Computed values

## triclinic Ti2V2O7 [#1]
r2SCAN+U shifted to the HSE06 gap results
calculated optical absorption onset relative to E_g: 0.19 eV
energy at which direct absorption first reaches 10 per micrometre: 2.30 eV
direct optical absorption coefficient α at λ = 589 nm: 0.00 per μm
ideal solar cell efficiency η (thickness L = 0.5 μm, direct absorption): 15.9 %

## KFeZrSe3 [P21/m]
r2SCAN+rVV10 shifted to the HSE06 gap results
calculated optical absorption onset relative to E_g: 0.03 eV
energy at which direct absorption first reaches 10 per micrometre: 1.94 eV
direct optical absorption coefficient α at λ = 589 nm: 15 per μm
ideal solar cell efficiency η (thickness L = 0.5 μm, direct absorption): 26.0 %

## monoclinic YBiO4 [#14]
r2SCAN shifted to the HSE06 gap results
calculated optical absorption onset relative to E_g: 0.20 eV
energy at which direct absorption first reaches 10 per micrometre: 2.96 eV
direct optical absorption coefficient α at λ = 589 nm: 0.00 per μm
ideal solar cell efficiency η (thickness L = 0.5 μm, direct absorption): 12.5 %

## triclinic C7H7IN2O3 [#2]
r2SCAN+rVV10 shifted to the HSE06 gap results
calculated optical absorption onset relative to E_g: 0.04 eV
energy at which direct absorption first reaches 10 per micrometre: 2.56 eV
direct optical absorption coefficient α at λ = 589 nm: 0.00 per μm
ideal solar cell efficiency η (thickness L = 0.5 μm, direct absorption): 14.3 %

## TlBiS2 [R-3m]
r2SCAN+rVV10 shifted to the HSE06 gap results
calculated optical absorption onset relative to E_g: 0.34 eV
energy at which direct absorption first reaches 10 per micrometre: 2.06 eV
direct optical absorption coefficient α at λ = 589 nm: 11 per μm
ideal solar cell efficiency η (thickness L = 0.5 μm, direct absorption): 21.4 %

## tetragonal Li2PbCdO4 [#121]
r2SCAN shifted to the HSE06 gap results
calculated optical absorption onset relative to E_g: 0.06 eV
energy at which direct absorption first reaches 10 per micrometre: 2.58 eV
direct optical absorption coefficient α at λ = 589 nm: 1.1 per μm
ideal solar cell efficiency η (thickness L = 0.5 μm, direct absorption): 19.9 %

## hexagonal SrTe [#194]
r2SCAN shifted to the HSE06 gap + spin-orbit coupling results
calculated optical absorption onset relative to E_g: 0.57 eV
energy at which direct absorption first reaches 10 per micrometre: 3.33 eV
direct optical absorption coefficient α at λ = 589 nm: 0.00 per μm
ideal solar cell efficiency η (thickness L = 0.5 μm, direct absorption): 5.1 %

## tetragonal NbP2S8 [#118]
r2SCAN shifted to the HSE06 gap results
calculated optical absorption onset relative to E_g: 0.18 eV
energy at which direct absorption first reaches 10 per micrometre: 3.55 eV
direct optical absorption coefficient α at λ = 589 nm: 0.00 per μm
ideal solar cell efficiency η (thickness L = 0.5 μm, direct absorption): 9.6 %

## K2AgBr4 [P4/mmm]
r2SCAN+rVV10 shifted to the HSE06 gap results
calculated optical absorption onset relative to E_g: 0.08 eV
energy at which direct absorption first reaches 10 per micrometre: 1.24 eV
direct optical absorption coefficient α at λ = 589 nm: 0.17 per μm
ideal solar cell efficiency η (thickness L = 0.5 μm, direct absorption): 25.3 %

## CsLiVCl6 [P312]
r2SCAN+U+rVV10 shifted to the HSE06 gap results
calculated optical absorption onset relative to E_g: 0.02 eV
energy at which direct absorption first reaches 10 per micrometre: 3.09 eV
direct optical absorption coefficient α at λ = 589 nm: 0.00 per μm
ideal solar cell efficiency η (thickness L = 0.5 μm, direct absorption): 9.5 %

## orthorhombic Co2(SO4)3 [#60]
r2SCAN+U shifted to the HSE06 gap results
calculated optical absorption onset relative to E_g: 0.08 eV
energy at which direct absorption first reaches 10 per micrometre: 2.71 eV
direct optical absorption coefficient α at λ = 589 nm: 0.00 per μm
ideal solar cell efficiency η (thickness L = 0.5 μm, direct absorption): 10.2 %

## monoclinic AgIrBr4 [#12]
r2SCAN+rVV10 shifted to the HSE06 gap results
calculated optical absorption onset relative to E_g: 0.64 eV
energy at which direct absorption first reaches 10 per micrometre: 2.76 eV
direct optical absorption coefficient α at λ = 589 nm: 0.00 per μm
ideal solar cell efficiency η (thickness L = 0.5 μm, direct absorption): 8.5 %